DFT (PBEsol) predicts that 2D GeS (monolayer, SnS prototype) (after relaxation of an initially polar structure) (remark: not checked against measurements) has an energy of the valence band top measured from the vacuum level above of -4.604 eV and an E_CBM − E_vac (top side) of -3.358 eV.
rev-vdW-DF2 gives a bilayer of α-In2Se3-type In2S3 (fourfold side down) on α-In2Se3-type In2S3 (fourfold side up) in AcBbA BcCaB stacking (sites lettered from the bottom, anions in capitals) (remark: not checked against measurements; a layer's own planes slip at some shifts, so it may keep its form only by symmetry) an energy of the valence band top measured from the vacuum level above of -7.177 eV and an E_CBM − E_vac (top side) of -6.280 eV.
optB86b-vdW predicts that a bilayer of H-MoSTe (Te-Mo-S from the bottom) on WSe2 in AbA CaC stacking (sites lettered from the bottom, anions in capitals, strained to a common lattice) (remark: not checked against measurements) has an energy of the valence band top measured from the vacuum level above of -6.116 eV and an E_CBM − E_vac (top side) of -5.122 eV.
rev-vdW-DF2 gives an AbC AbC-stacked parallel SnS2-on-HfS2 heterobilayer (sites labeled bottom to top, uppercase for anions and lowercase for cations, strained to the same lattice parameter) (remark: not checked against measurements) an energy of the valence band top measured from the vacuum level above of -6.636 eV and an E_CBM − E_vac (top side) of -5.509 eV.
rev-vdW-DF2 gives a 4-layer-thick WS2 nanosheet with an AbA BcB CaC AcA stacking pattern (stacking listed bottom to top, anions in uppercase) (remark: not checked against measurements) an energy of the valence band top measured from the vacuum level above of -5.415 eV and an E_CBM − E_vac (top side) of -4.302 eV.
HSE06 on r2SCAN+rVV10 geometries gives a bilayer of α-In2Se3-type Ga2S3 (fourfold side down) in AbBcA CbBaC stacking (stacking listed bottom to top, anions in uppercase) (remark: not checked against measurements) a VB maximum at 0.31 of the Γ-to-M segment (upper vacuum level set to zero) of -7.507 eV, a proportion of the valence-band-edge state localised in layer 1 from the bottom of 0.00 %, a proportion of the valence-band-edge state localised in layer 2 from the bottom of 100 %, a CB edge position (M point) vs. top vacuum level of -6.418 eV, a CBM weight on layer 1 from the bottom of 99 % and a CBM weight on layer 2 from the bottom of 1 %.
r2SCAN+rVV10 gives 2D NbOBr2 (monolayer, NbOI2 prototype) (biaxial strain of -2%, optimized from a polar starting geometry) (remark: not checked against measurements; it has no polar well) a valence band maximum relative to the vacuum above (at 0.58 of the way from X to S) of -6.057 eV and a conduction band edge at Y with respect to the vacuum level above the slab of -4.937 eV.
optB86b-vdW predicts that the ML PtSe2/ML Ga2S3 vdW heterostructure (Ga2S3 in the polar α-In2Se3 phase) (1×1-on-1×1 heterostructure, misfit strain in the polar layer, its tetrahedral side in contact, its dipole directed toward PtSe2) (remark: not checked against measurements) has an energy of the valence band top measured from the vacuum level above of -5.777 eV and an E_CBM − E_vac (top side) of -4.460 eV.
optB86b-vdW predicts that a bilayer of WSSe (S-W-Se from the bottom) on MoSSe (S-Mo-Se from the bottom) in AbA CbC stacking (sites labeled bottom to top, uppercase for anions and lowercase for cations, strained to the same lattice parameter) (remark: not checked against measurements) has an energy of the valence band top measured from the vacuum level above of -4.680 eV and an E_CBM − E_vac (top side) of -3.504 eV.
HSE06 on r2SCAN+rVV10 geometries predicts that parallel-stacked bilayer BN (Ab Bc registry) (-2% in-plane biaxial strain, sites labeled bottom to top, uppercase for anions and lowercase for cations) (remark: not checked against measurements) has a VBM at K relative to the vacuum level above of -6.434 eV, a proportion of the valence-band-edge state localised in layer 1 from the bottom of 100 % and a proportion of the valence-band-edge state localised in layer 2 from the bottom of 0.00 %.
rev-vdW-DF2 gives a 4-layer stack of InSe in AbbA CaaC AccA CaaC stacking (stacking listed bottom to top, anions in uppercase) (remark: not checked against measurements) an energy of the valence band top measured from the vacuum level above of -5.653 eV and an E_CBM − E_vac (top side) of -5.028 eV.
DFT (LDA) gives 3-layer MoSe2 with AbA BcB CaC stacking (stacking listed bottom to top, anions in uppercase) (remark: not checked against measurements) an energy of the valence band top measured from the vacuum level above of -5.281 eV and an E_CBM − E_vac (top side) of -4.357 eV.
rev-vdW-DF2 with spin-orbit coupling gives a 4-layer MoS2 slab with the stacking sequence AbA BcB CbC BcB (stacking listed bottom to top, anions in uppercase) (remark: not checked against measurements) a VBM at Γ relative to the vacuum level above of -5.568 eV, a proportion of the valence-band-edge state localised in layer 1 from the bottom of 10 %, a proportion of the valence-band-edge state localised in layer 2 from the bottom of 41 %, a proportion of the valence-band-edge state localised in layer 3 from the bottom of 40 %, a proportion of the valence-band-edge state localised in layer 4 from the bottom of 10 % and a conduction band minimum at 0.53 of the way along Γ–K relative to the top vacuum level of -4.595 eV.
HSE06 on r2SCAN+rVV10 geometries gives a 5-layer stack of WSe2 in AbA BcB CaC AcA CbC stacking (sites lettered from the bottom, anions in capitals) (remark: not checked against measurements) a VBM at Γ relative to the vacuum level above of -5.295 eV, a proportion of the valence-band-edge state localised in layer 1 from the bottom of 2 %, a proportion of the valence-band-edge state localised in layer 2 from the bottom of 16 %, a proportion of the valence-band-edge state localised in layer 3 from the bottom of 37 %, a proportion of the valence-band-edge state localised in layer 4 from the bottom of 35 % and a proportion of the valence-band-edge state localised in layer 5 from the bottom of 10 %.
optB86b-vdW predicts that the ML InSe/ML Ga2Te3 vdW heterostructure (Ga2Te3 in the polar α-In2Se3 phase) (1×1-on-1×1 heterostructure, misfit strain in the polar layer, its tetrahedral side in contact, its dipole directed toward InSe) (remark: not checked against measurements; rough, as the gap is nearly or fully closed) has an energy of the valence band top measured from the vacuum level above of -4.608 eV and an E_CBM − E_vac (top side) of -4.632 eV.
HSE06 on r2SCAN+rVV10 geometries predicts that an antiparallel-stacked heterobilayer of PtS2 atop H-phase MoTe2 with the stacking sequence AbA BaC (sites labeled bottom to top, uppercase for anions and lowercase for cations, strained to the same lattice parameter) (remark: not checked against measurements) has a VBM at K relative to the vacuum level above of -5.390 eV, a proportion of the valence-band-edge state localised in layer 1 from the bottom of 99 %, a proportion of the valence-band-edge state localised in layer 2 from the bottom of 1 %, a conduction band minimum at 0.70 of the way along Γ–K relative to the top vacuum level of -4.382 eV, a CBM weight on layer 1 from the bottom of 8 % and a CBM weight on layer 2 from the bottom of 92 %.
r2SCAN+rVV10 gives monolayer HfSe2 on a polar monolayer of α-In2Se3-type In2S3 (1×1 on 1×1 cells, the polar layer strained to fit, the polar layer's dipole towards HfSe2, which lies on its fourfold side) (remark: not checked against measurements) a VBM at Γ relative to the vacuum level above of -5.528 eV, a proportion of the valence-band-edge state localised in layer 1 from the bottom of 100 %, a proportion of the valence-band-edge state localised in layer 2 from the bottom of 0.00 %, a CB edge position (M point) vs. top vacuum level of -4.986 eV, a CBM weight on layer 1 from the bottom of 1 % and a CBM weight on layer 2 from the bottom of 99 %.
rev-vdW-DF2 with spin-orbit coupling gives a parallel bilayer of H-MoTe2 in AbA BcB stacking (at +2% biaxial strain, sites lettered from the bottom, anions in capitals) (remark: not checked against measurements) a VBM at Γ relative to the vacuum level above of -4.924 eV, a proportion of the valence-band-edge state localised in layer 1 from the bottom of 46 %, a proportion of the valence-band-edge state localised in layer 2 from the bottom of 54 %, a conduction band edge at K with respect to the vacuum level above the slab of -4.257 eV, a CBM weight on layer 1 from the bottom of 100 % and a CBM weight on layer 2 from the bottom of 0.00 %.
rev-vdW-DF2 predicts that monolayer WS2 on a polar monolayer of CuInP2S6 (2×2 on 1×1 cells, the polar layer strained to fit, the polar layer's dipole towards WS2, which lies on its side with the Cu) (remark: not checked against measurements) has an energy of the valence band top measured from the vacuum level above of -5.942 eV and an E_CBM − E_vac (top side) of -4.841 eV.
PBEsol with spin-orbit coupling gives the SnS monolayer (SnS structure type) (biaxial strain of +2%, optimized from a polar starting geometry) (remark: not checked against measurements) a valence band maximum relative to the vacuum above (at 0.79 of the way from Γ to X) of -4.647 eV and a conduction band minimum relative to the vacuum above (at 0.80 of the way from Γ to X) of -3.372 eV.
r2SCAN+rVV10 gives a GaSe-type GaTe monolayer on a polar α-In2Se3 monolayer (1×1 on 1×1 cells, the polar layer strained to fit, the polar layer's dipole towards GaSe-type GaTe, which lies on its fourfold side) (remark: not checked against measurements) a VB maximum at 0.30 of the Γ-to-M segment (upper vacuum level set to zero) of -5.338 eV, a proportion of the valence-band-edge state localised in layer 1 from the bottom of 100 %, a proportion of the valence-band-edge state localised in layer 2 from the bottom of 0.00 %, a zone-center conduction-band minimum (CBM) measured from the upper-surface vacuum level of -4.077 eV, a CBM weight on layer 1 from the bottom of 78 % and a CBM weight on layer 2 from the bottom of 22 %.
optB86b-vdW predicts that a stack of MoSe2, MoSe2 and WSe2 (bottom to top) in AbA BcB CbC stacking (sites lettered from the bottom, anions in capitals, strained to a common lattice) (remark: not checked against measurements) has an energy of the valence band top measured from the vacuum level above of -5.186 eV and an E_CBM − E_vac (top side) of -4.138 eV.
HSE06 on r2SCAN+rVV10 geometries predicts that bilayer SnSe2 (antiparallel, AbC AcB stacking) (+2% in-plane biaxial strain, sites labeled bottom to top, uppercase for anions and lowercase for cations) (remark: not checked against measurements) has a VB maximum at 0.33 of the Γ-to-M segment (upper vacuum level set to zero) of -6.646 eV, a proportion of the valence-band-edge state localised in layer 1 from the bottom of 58 %, a proportion of the valence-band-edge state localised in layer 2 from the bottom of 42 %, a CB edge position (M point) vs. top vacuum level of -5.257 eV, a CBM weight on layer 1 from the bottom of 37 % and a CBM weight on layer 2 from the bottom of 63 %.
DFT (r2SCAN) predicts that an SnS-type monolayer of SnTe (at +2% biaxial strain, relaxed from a polar start) (remark: not checked against measurements) has an energy of the valence band top measured from the vacuum level above of -4.573 eV and an E_CBM − E_vac (top side) of -3.395 eV.